DFT results

W_Mo in freestanding 1L MoS2 (2H phase, biaxial strain ε = −2%); r²SCAN+rVV10; q at EF = E_VBM + Eg/2: 0.00 e
complex of Ru_W and a nearby H adatom in unsupported monolayer 2H-WSe2; dielectric-dependent range-separated hybrid r²SCAN; q at EF = E_VBM + Eg/2: 0.00 e; most positive stable charge state: 1 e; lower end of the range of stable charges: -1 e
substitutional Pt on the P site in freestanding single-layer black phosphorus; dielectric-dependent range-separated hybrid r²SCAN; q at EF = E_VBM + Eg/2: 0.00 e; most positive stable charge state: 1 e; lower end of the range of stable charges: -1 e
zirconium adatom on free-standing monolayer hexagonal BN; rev-vdW-DF2; q at EF = E_VBM + Eg/2: 0.00 e
C on S's site beside C on S's site in the same plane in free-standing monolayer 2H-WS2; rev-vdW-DF2; q at EF = E_VBM + Eg/2: 0.00 e